PBEsol + Landauer transport gives Ni substituting for Al at the Σ3 (111)[1-10] symmetric tilt grain boundary in CsCl-type RuAl (1.62 solute atoms/nm²) (remark: the same calculation in r2SCAN missed its lab check on pure metals' clean boundaries; may not be converged; its magnetic state is unsure) a specific resistance, ↑ spin channel only of 3.52 fΩ m² and a spin-down specific resistance of 3.52 fΩ m².

r2SCAN + Landauer transport gives Ti at the Σ5 (001) twist grain boundary in fcc Cu (substituting for Cu, 1.56 solute atoms per nm²) (remark: this method missed its lab check on pure metals' clean boundaries; what a magnetic solute adds depends strongly on the functional; the functionals differ on the solute's moment; may not be converged) a specific resistance, ↑ spin channel only of 0.968 fΩ m² and a spin-down specific resistance of 0.686 fΩ m².